Computed values

Sn at the Σ9 symmetric tilt GB in fcc Ir with boundary plane (114) and tilt axis [1-10] (substituting for Ir, 3.19 solute atoms per nm²) was studied in r²SCAN (remark: a lower structure may exist), where its shortest Sn-Sn contact equals 2.72 Å, its nearest-neighbor Sn-Ir distance (shortest) equals 2.75 Å, its Bader charge qB of the Sn impurity equals 0.88 e and its extra boundary-normal displacement of the grains compared with the clean boundary (positive = expansion) equals 0.09 Å.